Calculated properties

Within GW (G0W0 from LDA), rhombohedral CsGeCl3 (R3m) (+1.5% uniaxial strain along [1-100]) is found to have a calculated energy band gap of 3.77 eV. FeNi₆Pt (P4/mmm, tetragonal) (under biaxial strain of +1.5% in the (001) plane) was studied in PBEsol, where its unit cell dimension a equals 3.603 Å, its c equals 6.938 Å, its mass density equals 11.12 g/cm^3, its average nearest-neighbor distance equals 2.473 Å, its shortest Pt–X distance (X in the first shell) equals 2.548 Å and its maximum distance from Pt to its first-shell neighbors equals 2.555 Å. Within AM05, Fe₂GaRu (Fm3̄m, cubic) is found to have a net spin moment of 1.35 μB per atom. Within PET-OMat-S (machine-learned potential), Mn₂SeTe (P4̄m2, tetragonal) (remark: not the ground state) is found to have an elastic tensor component C44 of 16.63 GPa, a VRH Poisson's ratio of 0.345, a v_L (polycrystal) of 3.280 km/s, an aggregate shear-wave velocity V_S of 1.597 km/s and a Debye temperature derived from elastic moduli of 174.0 K. Within PBEsol, C₂SiTi (P3m1, trigonal) (-1% axial strain in the [0001] direction) is found to have a minimum optical phonon frequency ω_min at the Γ point (imaginary modes negative) of 203.9 1/cm. Within LDA, Al2PAs (P-4m2) (remark: doubtful) is found to have a conduction-band effective mass of 0.32 m0. SSe₄Sn₃Te (Cm, monoclinic) was studied in PET-OMat-S (machine-learned potential) (remark: doubtful: it relaxed to a cell whose proportions differ from the given one's by over 8%), where its E_f equals -0.30 eV/atom. Al₃GaIn₂N₆ (Cm, monoclinic) was studied in PBE+D3(BJ), where its conduction-band effective mass equals 0.20 m0. Within HSE06@PBE, Li8HfO6 (R-3) (+3% uniaxial strain along [0001]) is found to have a calculated minimum direct band gap of 7.012 eV. CoFeNiPt (Pmmm, orthorhombic) was studied in WC, where its electronic DOS in a window of about ±0.2 eV centered on the Fermi energy equals 0.709 states/eV per atom, its spin polarisation in the vicinity of the Fermi level equals -51.84 % and its maximum local spin moment equals 2.850 μ_B. Within PBEsol, Mg₅O₆Zn (Cmmm, orthorhombic) (under biaxial strain of -0.5% in the (001) plane) is found to have an elastic strain energy of 0.558 meV per atom and a mean in-plane normal stress in the tension-positive convention of -1.660 GPa. Within PBE0, O₈SiTiZr₂ (Cmm2, orthorhombic) is found to have a calculated minimum direct band gap of 4.494 eV.